First-principles data

- pair of bare Cu(111) and, as its reference, amorphous Ta2O5 with 4.7 OH/nm², initial uptake of HfCl4 after the inhibitor trimethoxy(propyl)silane (100 Pa; a full layer wherever it stays), precursor at 10 Pa: transition-state theory on r²SCAN+rVV10 (no better than guessing on published processes) (remark: this method missed its lab check on sticking probabilities; first steps on ideal surfaces, not a film's selectivity; one patch of a glass that a learned potential made; the limits are for a further step that takes 1 s or no time; the slab has a lower form; this approach missed its lab check on selectivity; uptake on Ta2O5 may be too high) lower bound on log10(r_uptake on Cu(111) / r_uptake on Ta2O5) at 150 °C -3.0, lower bound on log10(r_uptake on Cu(111) / r_uptake on Ta2O5) at 250 °C -5.5, upper bound on log10 of the uptake-rate ratio, Cu(111) to Ta2O5, at 150 °C 0.0, upper bound on log10 of the uptake-rate ratio, Cu(111) to Ta2O5, at 250 °C 0.0